According to r2SCAN meta-GGA, Co₂HfSi₂ (I4/mmm) has a TCR at 300 K of 0.39 % per K, a resistivity ρ at T = 77 K of 1.7 micro-ohm cm, an electrical resistivity ρ at 300 K of a 8 nm wire oriented along the most favourable of the three axes of 16 micro-ohm cm, a current-weighted MFP at 300 K of 11 nm, a Drude scattering time τ at 300 K of 19 fs and an electronic thermal conductivity κ_e at 300 K estimated using the Wiedemann-Franz law of 60 W/mK.
According to r2SCAN meta-GGA, DyIr₂Si₂ (I4/mmm) has a TCR at 300 K of 0.38 % per K, a resistivity ρ at T = 77 K of 2.9 micro-ohm cm, an electrical resistivity ρ at 300 K of a 8 nm wire oriented along the most favourable of the three axes of 22 micro-ohm cm, a current-weighted MFP at 300 K of 10 nm, a Drude scattering time τ at 300 K of 13 fs and an electronic thermal conductivity κ_e at 300 K estimated using the Wiedemann-Franz law of 40 W/mK.
At the r2SCAN meta-GGA level, Ge₃PtSr (I4mm) shows a TCR at 300 K of 0.36 % per K, a resistivity ρ at T = 77 K of 3.7 micro-ohm cm, an electrical resistivity ρ at 300 K of a 8 nm wire oriented along the most favourable of the three axes of 39 micro-ohm cm, a current-weighted MFP at 300 K of 8.7 nm, a Drude scattering time τ at 300 K of 9.8 fs and an electronic thermal conductivity κ_e at 300 K estimated using the Wiedemann-Franz law of 34 W/mK.
At the r2SCAN meta-GGA level, bcc Ta shows a TCR at 300 K of 0.35 % per K, a resistivity ρ at T = 77 K of 2.7 micro-ohm cm, an electrical resistivity ρ at 300 K of a 8 nm wire oriented along the most favourable of the three axes of 20 micro-ohm cm, a current-weighted MFP at 300 K of 3.4 nm, a Drude scattering time τ at 300 K of 4.4 fs and an electronic thermal conductivity κ_e at 300 K estimated using the Wiedemann-Franz law of 51 W/mK.